Simulation summary

compound & symmetry & case & functional & remark & result \\
\hline
dissociative ionization of gas-phase ZrOCl by electron impact to give ZrCl⁺ + O + 2e⁻ & - & - & ωB97M-V//ωB97X-D3(BJ) & not checked against measurements & thermochemical threshold at 0 K 14.30 eV \\
isolated neutral Na–I atom pair & - & collision: head-on, energy: CM frame, electronic state: lowest found & scalar-relativistic Hartree-Fock & not checked against measurements & r_min(E = 1000 eV) 0.521 angstrom; r_min(E = 3000 eV) 0.3485 angstrom \\
monoclinic HfO2 & P21/c & Ti on Hf's site, charge +1, spin 1/2, about C1 symmetry, nucleus: O with 1 Ti at 1.88 Å and 2 Hf at 2.16 to 2.21 Å, 2.6 Å from the atom with the most spin & DFT-HSE06 & - & p-projected spin magnetization within the atom's PAW sphere 0.074 electrons \\
trigonal Al₃Ni₂ & P3̄m1, trigonal & interstitial nickel (Niᵢ) & RPBE & the same calculation in r2SCAN missed its lab check on diffusion in compounds & migration barrier in the basal plane 2.30 eV; activation energy for diffusion in the basal plane (formation + migration), stoichiometric crystal at 300 °C 2.82 eV \\
surface decomposition of SiCl₂N(CH₃)₂* to SiClN(CH₃)₂* + Cl* on the Si termination of Mo₃Si(110) & - & - & harmonic transition-state theory on optB88-vdW//rev-vdW-DF2 & the same calculation in rev-vdW-DF2 missed its lab check on barriers & log10(k_1/s⁻¹), forward step, T = 200 °C 9.2; log10(k_1/s⁻¹), forward step, T = 300 °C 9.9; log10(k_1/s⁻¹), forward step, T = 400 °C 10.4; log10 of the reverse rate coefficient in s⁻¹ per surface site at 300 °C, for unit coverages of the reacting species 10.0 \\
perovskite-type SrTiO₃ with 1 Ti and 1 vacancy, both on the Sr sublattice, per 4 formula units & - & stress-free P1 structure, lowest-energy arrangement identified & r2SCAN+rVV10 & not checked against measurements & O-projected weight of the valence band edge 0.96; normalized projection of the CBM onto Ti atoms 0.93; normalized projection of the CBM onto O atoms 0.06 \\
elementary step N₂H₄* + * → NH₂NH* + H* on Cu(111) & - & - & optB88-vdW//rev-vdW-DF2 & not checked against measurements & ΔE of reaction with adsorbates at infinite separation 0.12 eV \\
CsCl-type ScAl(110) roughened by a half-monolayer strip of its own atoms between two straight steps & - & distance between step edges ≈ 14.3 Å, surface repeat unit of 96 Å² & DFT-r2SCAN & not checked against measurements; the bare face reconstructs in a wider cell & k∥-conserving fraction of electron reflection 0.52; fraction of electrons undergoing interband reflection 0.10 \\
H abstraction from adsorbed 1,3-CHD by the Rh(211) surface to form cyclo[CH₂CHCHCHCHCH]* and H* & - & chd: 1,3-cyclohexadiene & optB88-vdW//rev-vdW-DF2 & not checked against measurements & ΔE of reaction with adsorbates at infinite separation -0.24 eV \\
isolated neutral Na–Hf atom pair & - & collision: head-on, energy: CM frame, electronic state: lowest found & scalar-relativistic Hartree-Fock & not checked against measurements & r_min(E = 300 eV) 0.736 angstrom; r_min(E = 1000 eV) 0.522 angstrom; r_min(E = 3000 eV) 0.3586 angstrom \\
4H-silicon carbide & - & cobalt interstitial (Coᵢ), spin state with total moment 2 μB for defect charge +1 and 1 μB for defect charge 0, metastable form of the defect at charge 0 & HISS & one charge is never the lowest (negative U); this method missed its lab check & (1+/0) charge transition level above the VBM 2.94 eV; (1+/0) charge transition level below the CBM 0.74 eV \\
amorphous phase of In-Ga-Zn-O with 2:2:1 cation stoichiometry & - & Zn atom (neighbours O at 1.94, 1.97, 2.00 and 2.00 Å; nearest metal Ga at 3.05 Å; 2.59 Å from the defect) at interstitial H (charge +1; as a hydroxyl; nearest metals Zn at 2.4 Å, In at 2.4 Å, Zn at 2.6 Å, Ga at 2.7 Å and Zn at 2.9 Å) & HSE06 on r2SCAN geometries & such values missed their lab check; a learned potential made the glass & ⁶⁷Zn quadrupole coupling C_Q (eQV_zz/h) 25.4 MHz; asymmetry parameter η of the electric field gradient tensor 0.53 \\
bixbyite indium oxide & Ia3̄, cubic & oxygen-site nitrogen (N_{O}), charge +3, spin 1, about C1 symmetry, nucleus: In with 5 O at 2.09 to 2.17 Å, 2.58 Å from the atom with the most spin & DD-PBE0 on HSE06 geometries & the isotropic part lacks core polarization & isotropic hyperfine coupling constant a_iso for ¹¹⁵In -30.9 MHz; b(¹¹⁵In) (A∥ = a + 2b) 4.64 MHz \\
initially clean rutile TiO₂(110) with 7.8 adsorbed HF molecules per nm² & - & reaction HF(g) → HF(surface, split or whole), periodic surface cell, 1.15 nm² in area & rev-vdW-DF2//r2SCAN+rVV10 & not checked against measurements; a rebuilt layer, which a real surface needn't reach; sensitive to the slab's thickness & mean differential reaction energy over the range from zero to this coverage -1.10 eV; interval-averaged reaction energy (coverage from 5.2/nm² to the current coverage) -0.65 eV \\
SiMe3Cl adsorbed on amorphous Al2O3 with 7.2 OH per nm² & - & coverage 0.90 per nm², intact & HSE06-D3//r2SCAN+rVV10 & not checked against measurements; one small patch, and a learned potential made the glass; the surface is metastable, as it has a lower form; at best metastable, as a reacted form is lower in r2SCAN+rVV10 & energy of adsorption, negative when adsorption is favorable -0.84 eV \\
amorphous indium gallium oxide with an atomic In:Ga ratio of 3:1 & - & O atom (of a hydroxyl; neighbours In at 2.21 Å (which has 6 O), In at 2.25 Å (6 O), In at 2.41 Å (7 O); H at 0.973 Å; 0.97 Å from the defect) at interstitial H (charge +1; as a hydroxyl; nearest metals In at 2.7 Å, In at 2.8 Å, In at 2.8 Å, Ga at 3.0 Å and In at 3.2 Å), 1 eV line broadening, absolute energy scale set by the measured peak of ZnO & r2SCAN with a full core hole & such values missed their lab check; a learned potential made the glass; includes a lasting rearrangement of the glass & E_onset (O K-edge, σ = 0.25 Mb) 533.53 eV; spectral centroid E_c of the oxygen K-edge absorption in the range 528 to 548 eV 539.02 eV; energy position of peak 1 of 2 in the O K-edge X-ray absorption near-edge structure 535.7 eV; energy of the 2nd of 2 maxima in the oxygen K-edge X-ray absorption spectrum 540.0 eV \\
unsupported (100) nanosheet comprising 6 cationic layers of orthorhombic Pca21-ZrO₂ & - & top and bottom surfaces each with 3 adsorbed H₂O per 26 Å² cell, polar direction c & HSE06 on r2SCAN+rVV10 geometries & this method missed its lab check; some molecules are loosely bound and turn easily; sensitive to the arrangement of H; the k-mesh can miss a band edge & bulk-referenced IP of the surface with the higher vacuum energy 7.35 eV; bulk-referenced ionization potential on the side with the lower vacuum level 7.30 eV \\
beta-silicon nitride & - & tantalum interstitial (Taᵢ), q = -2, S = 1/2, approximately C1 symmetry & DFT-HSE06 & a lower, rearranged state exists & summed spin population Σρ(N) 0.16 electrons; summed spin population Σρ(Si) 0.05 electrons; summed spin population Σρ(Ta) 0.79 electrons \\
the aqueous cleavage of the Si-N bond of Si(NH2)2F-NHSiH3 (a cluster model of silicon nitride) by OH⁻ & - & 2 further explicit waters, etchant at 1 mol/L, an alternative to the lowest path found, associative path & LC-ωPBE-D3(BJ)/SMD//B3LYP-D4 & this method missed its lab check; ωB97M-V's Si-N barriers are far below those from measured etch rates & Gibbs free energy of activation ΔG‡ at 25 °C for the greatest climb from the reactants or any previously reached minimum 57.3 kJ mol⁻¹ \\
bare Ru(0001) & - & reaction Ru(chd)(CO)3 → Ru(chd)(CO)2* + CO* (Ru(chd)(CO)3 = tricarbonyl(1,3-cyclohexadiene)ruthenium) at a full inhibitor layer of trimethoxy(propyl)silane (bound by Si(nPr)(OMe)3 → SiC6H15O3* + ½ H2; 1.9 per nm²), less one molecule per cell,, 1.57 nm² cell, gas at 10 Pa & transition-state theory on rev-vdW-DF2//r2SCAN+rVV10 & not checked against measurements; an unconfirmed saddle; with estimated vibrations & log10 of net reaction events per site per second at 150 °C, disregarding competing reactions 4.2; log10 of net reaction events per site per second at 250 °C, disregarding competing reactions 4.2; log10 of net reaction events per site per second at 350 °C, disregarding competing reactions 4.1 \\
gaseous VCp & - & name: (cyclopentadienyl)vanadium & ωB97M-V//ωB97X-D3(BJ) & - & spin multiplicity of the lowest electronic state 5 \\
compacted amorphous SiO₂ & - & reaction Si-O + H2O → Si-OH + H-O of one molecule with one Si-O bond, typical-bond average, N = 3 & r2SCAN+rVV10 & barely checked against measurements; the glass is a bond-switching model; probably about 0.2 eV too low, to judge by coupled cluster on molecules; at some sites the attacked bond doesn't fully break & transition state energy E_TS (referenced to the free gas and pristine glass) 1.57 eV \\
reaction SiH* → H* + Si* on Sc/Si-terminated ScSi(010) (axes c < a < b) & - & - & rev-vdW-DF2 & the program warned about an electronic state & Si–H distance in the transition state, breaking bond 2.40 angstrom; magnitude of the TS imaginary frequency with the slab atoms held fixed 386 cm^-1; net adsorbate charge at the transition state from Bader analysis -1.29 e; ΔZPE‡ (forward) -0.04 eV \\
amorphous phase of In-Ga-Zn-O with 3:1:2 cation stoichiometry & - & In atom (bonded to 5 O; to 6 O without the defect; 3.77 Å from the defect) at interstitial H (charge +1; as a hydroxyl; nearest metals Zn at 2.4 Å, In at 2.5 Å, Ga at 2.6 Å, Ga at 2.9 Å and In at 2.9 Å) & DFT-r2SCAN & not checked against measurements; a learned potential made the glass; includes a lasting rearrangement of the glass; without the cell's charged background, about 0.2 eV higher per unit of positive charge; with the core hole its sign may differ & In 1s binding energy shift in the initial-state approximation, relative to the In mean in the pristine film -0.28 eV; In 1s binding energy shift without final-state effects, relative to the same atom in the absence of the defect 0.02 eV \\